First-principles data

## rhombohedral Nb$_6$Mo$_6$Pb$_2$SiGe (R3)
GGA-PBEsol results
polycrystalline transverse sound velocity: 3.129 km s⁻¹
Θ$_D$ (elastic): 407.9 K

## monoclinic Cs$_2$Po$_5$ (C2/m), (0 0 1) slab, 15.9 Å thick film
HSE results
calculated E$_g$ (direct): 0.460 eV

## AuAgCu2 (Pmmm), (110) surface, 4.4 Å film
HSE results
density of states N(E) averaged over approximately E$_F$ ± 0.2 eV: 0.218 states/eV per atom

## Zr2TaNbTe8 (P-3m1), neutral Te vacancy (site 3 of 4), 36-atom cell
r²SCAN+D3(BJ) results
average outward displacement of the defect's nearest neighbors: 0.273 Å

## beta-gallium selenide (P6$_3$/mmc), Se-site Na, 1/16 substitution
SevenNet-l3i5+D3(BJ) (machine-learned potential) results
substitution energy: 0.9 eV

## rhombohedral cadmium cyanamide (R$\bar{3}$m), Cd-site Be, 1/13 substitution
optB86b-vdW results
remark: doubtful: it includes the strain energy of another functional's geometry
substitution energy: -1.2 eV

## cubic MgZrPtPd (F$\bar{4}$3m), Mg-site Cu, 1/8 substitution
r²SCAN results
lattice parameter along the a axis: 6.489 Å
average distance from the dopant site to its 8 nearest neighbors: 2.820 Å
relative change in mean atomic volume: -1.020 %

## kesterite Cu2ZnSnSe4 (I-4), W substituting for Cu (site 1 of 2), 1 in 8
optPBE-vdW results
remark: doubtful
cell spin magnetic moment: 0.057 μ_B
maximum spin magnetic moment on a single atom: 0.044 μ_B

## tetragonal Ti$_3$Te$_2$ (I4/mmm), freestanding sheet, 1 layer thick
r²SCAN+D3(BJ) results
calculated bandgap energy: 0.0 eV

## rhombohedral Ca$_4$Se$_3$ (R$\bar{3}$m), (10$\bar{1}$1) slab, 7.1 Å thick film
r²SCAN results
mean distance to the closest neighbouring atom: 2.770 Å
vertical distance between the film's topmost and bottommost nuclei: 6.617 Å
minimum atomic pair distance r$_{min}$: 2.701 Å

## orthorhombic ErPdGa (Pnma)
GGA-PBEsol results
volume: 19 A^3/atom

## orthorhombic Ag$_2$Te$_3$ (Immm), (0 1 0) slab, 8.7 Å thick film
MS-PBEl results
density of states N(E) averaged over approximately E$_F$ ± 0.2 eV: 0.291 states/eV per atom